First-principles data

Compound, System, Theory, Remark, Result
Si2N2O (amorphous), "reaction Si-O + HBr → Si-Br + H-O of one molecule with one Si-O bond, for one 1.62 Å Si–O bond selected for low transition-state energy, attacked Si coordinated by 2 O and 2 N, leaving O by 2 Si, Si–O–Si angle 120°", r²SCAN+rVV10, this method missed its lab check on reaction energies; a learned potential made the glass; the attacked bond doesn't fully break, "ΔGr (T = 25 °C, pi = 1 bar for every gas) 1.19 eV; ΔGr (T = 400 °C, pi = 1 bar for every gas) 1.80 eV; ΔGr (T = 900 °C, pi = 1 bar for every gas) 2.59 eV"
amorphous Si3N4 with 4.3 NH2 and 4.3 NH per nm², "reaction [CHO2]* + Ru(tmm)(CO)3 → [CHO2]Ru(tmm)(CO)2* + CO (Ru(tmm)(CO)3 = tricarbonyl(trimethylenemethane)ruthenium) at a full inhibitor layer of HCOOH (bound by HCOOH + NH2* → CHO2* + NH3; 4.3 per nm²), 1.16 nm² cell, gas at 10 Pa", transition-state theory on HSE06-D3(BJ)//r²SCAN+rVV10, not checked against measurements; an unconfirmed saddle; its edge-sharing tetrahedra may be unusually reactive; one patch of a glass that a learned potential made; the slab has a lower form; with estimated vibrations, "log10 k_fwd (k_fwd in s⁻¹, adsorbed reactant) at 250 °C -4.6"
"Ge:ZrO2, tetragonal P42/nmc, 6.25% cation-site substitution with 3.12% O-site vacancies that are not charge-compensated", "σ = 0, single SQS configuration, Zr30Ge2O62", HSE06 on r²SCAN+rVV10 geometries, not checked against measurements, calculated band gap Eg (counting any defect levels) 3.78 eV
gaseous Pt(CO)2(NCMe), name: (acetonitrile)dicarbonylplatinum, ωB97M-V without VV10//ωB97X-D3(BJ), not checked against measurements, static isotropic electronic polarizability α_iso 15.1 Å3
S-site P in free-standing 2H-WS2 single layer, -, r²SCAN+rVV10, not checked against measurements, formation energy when neutral (from black P and α-S) 2.15 eV
scission of chemisorbed CH2N into adsorbed HCN and adsorbed H on CsCl-type RuSi(110) with Ru/Si termination, -, RPBE//rev-vdW-DF2, -, forward activation barrier from the adsorbed reactant 1.45 eV
(101)-oriented α-cristobalite SiO2 with 4.9 single surface silanol groups per square nanometer, "etch step (*O)3Si(SH) + H2O(g) → (*O)2Si(OH)(SH) + *OH (H2O breaking the Si-O back bond), 1.63 nm² surface cell", RPBE//r²SCAN+rVV10, not checked against measurements, pre-reaction adsorption energy (negative = favorable) -0.30 eV; ΔE_rxn from isolated reactants to product 1.65 eV; relative energy of the product at the best site found (separated reactants as zero) 0.27 eV
"Hf(NH)I2(a) → HfI2(a) + NH(a), HfN(100), Hf/N termination", -, RPBE//rev-vdW-DF2, this method puts whole depositions too far uphill; the program warned about an electronic state, reaction energy with each species adsorbed separately 1.41 eV
bare Mo(110), "C atom (in CH3Al; bonded to 3 H and Al) of the adsorbed product of the step AlMe2* → AlMe* + Me* (earlier: AlMe3 monomer dissociates at its bond to Me), coverage 0.89 per nm²", RPBE ΔSCF on r²SCAN+rVV10 geometries, "not checked against measurements; the product may have lower forms; a charge-transfer final state, so the main line may lie higher", ΔBE(C 1s) vs. C bonded to 3 H and Al in AlMe3(g) (adsorbate-free surface work function added) -1.37 eV
"clean Si0.5Ge0.5(001)-(2×1) surface, pseudomorphically strained to Si (−2.0% strain)", "reaction SiH4(g) → SiH3* + H* (dissociative adsorption) at the two atoms of one dimer (bare Ge and bare Ge), 2.36 nm² surface cell", transition-state theory on HSE06-D3(BJ)//r²SCAN+rVV10, r2SCAN+rVV10 missed its lab check on barriers; one random arrangement of the alloy, "base-10 logarithm of the per-site rate (s⁻¹, per free site) of barrier crossing from the gas at 1 Torr and 400 °C 0.9; base-10 logarithm of the per-site rate (s⁻¹, per free site) of barrier crossing from the gas at 1 Torr and 600 °C 1.5; base-10 logarithm of the per-site rate (s⁻¹, per free site) of barrier crossing from the gas at 1 Torr and 800 °C 1.9; base-10 logarithm of the per-site rate (s⁻¹, per free site) of barrier crossing from the gas at 1 Torr and 1000 °C 2.2; log10 k (s⁻¹) for barrier crossing from the adsorbed state, 400 °C 7.1; log10 k (s⁻¹) for barrier crossing from the adsorbed state, 600 °C 8.1"
metathesis reaction SiH2Cl2 + AlI3 → SiH2ClI + AlClI2 in the gas phase, -, CCSD(T)//ωB97X-D3(BJ), not checked against measurements, ΔrH(298 K) 7.5 kJ mol⁻¹
"loss of one H atom from adsorbed AlH2F to the Al/Ir-terminated IrAl(110) surface, leaving AlHF* and H*", -, harmonic transition-state theory on rev-vdW-DF2, this method missed its lab check on barriers, common logarithm of the reaction probability per molecule striking the surface from the gas at 300 °C 0.0